Computed values

When tetragonal Co1 Nb5 W4 in P4/mmm, No. 123 is calculated with HSE06 (remark: not the ground state; doubtful), the calculated energy gap is 0.00 eV.
We ran MS2 on rhombohedral Ag2 Cu1 Sn3 in R3̄c, No. 167 and found that its calculated energy gap is 0.00 eV.
When rhombohedral ordered Sc₂Cd₀.₅Zn₀.₅Cu in R3̄m, No. 166 ((0001) in-plane biaxial strain of +0.75%) is calculated with HSEsol+SOC, the calculated energy gap is 0.00 eV.
When trigonal Mg2 S4 Si1 in P3̄m1, No. 164 is calculated with r2SCAN, the calculated energy gap is 2.82 eV.
We ran HSE06+D3(BJ) on rhombohedral Au1 Ga1 S1 Te1 in R3m, No. 160 (at the lattice parameters of InGaSTe) and found that its calculated energy gap is 0.00 eV.
When tetragonal Co1 Ga5 U1 in P4/mmm, No. 123 ((001) in-plane biaxial strain of +1.5%) is calculated with HSE06, the calculated energy gap is 0.00 eV. As measured, unstrained Co1 Ga5 U1 (P4/mmm) has a band gap of 0 eV (a metal, no gap).
When triclinic C₆H₈Te₄ in P1, No. 1 (at 4 gigapascals) is calculated with evGW0@PBEsol, the calculated energy gap is 1.23 eV.
We ran HSEsol on Nb4AlC2 in R-3m and found that its calculated energy gap is 0.00 eV.
When tetragonal ordered Mg₀.₅Cd₀.₅Se in P4̄m2, No. 115 (at the lattice parameters of MgCdS₂) is calculated with GLLB-SC, the calculated energy gap is 3.17 eV.
We ran r2SCAN on trigonal Co2 Fe3 in P3̄m1, No. 164 ((0001) in-plane biaxial strain of -4.5%) and found that its calculated energy gap is 0.00 eV.
We ran HSE06+D3(BJ) on orthorhombic Cl3 Co1 Li1 in Cmc2₁, No. 36 and found that its calculated energy gap is 4.13 eV.
We ran LDA on rock-salt barium sulphide and found that its calculated energy gap is 1.90 eV. In the lab, it shows a band gap of 3.8 eV (rock salt, indirect).
We ran DD-PBE0 on monoclinic As1 F6 N1 O2 in C2/m, No. 12 (at 1 gigapascals) and found that its calculated energy gap is 9.84 eV.
We ran PBEsol on rhombohedral Hg2 Pb3 Se2 Te3 in R3m, No. 160 and found that its calculated energy gap is 0.00 eV.
When tetragonal Bi2 Pb1 Sr1 in P4/mmm, No. 123 is calculated with PBEsol, the calculated energy gap is 0.00 eV.
We ran HSE06 on 2H-tungsten telluride in P6₃/mmc, No. 194 (uniaxially strained by +1.5% along [112̄0], zero transverse strain) and found that its calculated energy gap is 1.24 eV. In experiments on WTe2 (1T'), the band gap is 0.06 eV (monolayer, film, epitaxial, approximate, spin-orbit gap, STS and ARPES).
We ran HSE06 on tetragonal Au4 Pb1 in I4/m, No. 87 (remark: doubtful: it relaxed to a cell whose proportions differ from the given one's by over 8%) and found that its calculated energy gap is 0.00 eV.
We ran GW (G₀W₀@r2SCAN) on MgMnCl6 in P312 and found that its calculated energy gap is 2.65 eV.
When rhombohedral Mo1 N4 Ti2 Zr1 in R3m, No. 160 ((0001) in-plane biaxial strain of -0.5%) is calculated with PBEsol, the calculated energy gap is 0.00 eV.
We ran r2SCAN on rhombohedral Fe3 Pt1 Si4 in R3, No. 146 and found that its calculated energy gap is 0.00 eV.
We ran SCAN+rVV10 on monoclinic Pd1 Se4 Sn1 in C2/m, No. 12 (initial structure: P1̄) and found that its calculated energy gap is 0.16 eV.
When triclinic Br6 Pd1 Te2 in P1̄, No. 2 is calculated with MS-B86bl, the calculated energy gap is 1.15 eV.
We ran HSE06 on Sr4Bi2O in I4mm and found that its calculated energy gap is 1.50 eV.
When PbGeSi in P-3m1 (on the lattice of SnGeSi) is calculated with HSE06, the calculated energy gap is 0.00 eV.
When trigonal S4 Sb1 Sc5 Te5 in P3m1, No. 156 is calculated with r2SCAN+D3(BJ) (remark: doubtful: the gap is so narrow that the bands may be crossed or inverted), the calculated energy gap is 0.12 eV.
We ran PBEsol on tetragonal ordered MgGe₀.₅Si₀.₅P₂ in I4̄, No. 82 and found that its calculated energy gap is 1.30 eV.
When rhombohedral Cd1 Mn3 Se2 Te2 in R3m, No. 160 (at 0.5 gigapascals) is calculated with r2SCAN (remark: not the ground state), the calculated energy gap is 0.33 eV.
We ran PBEsol+DMFT on rhombohedral Al4 Ru3 in R3̄m, No. 166 and found that its calculated energy gap is 0.00 eV.
When SiSe2 in P63/mmc is calculated with rVV10, the calculated energy gap is 0.00 eV. Experiment gives SiSe2 (phase not stated) a band gap of 2.4 eV.
We ran DD-r2SCANH on orthorhombic PSF₃ (thiophosphoryl trifluoride) in Pmn2₁, No. 31 (at 2 gigapascals) and found that its calculated energy gap is 8.48 eV.
When BClBrI in P21/m is calculated with evGW0@r2SCAN, the calculated energy gap is 6.72 eV.
When Y4Si5Ge in C2/m (+1% uniaxial strain along [001]) is calculated with r2SCAN, the calculated energy gap is 0.00 eV.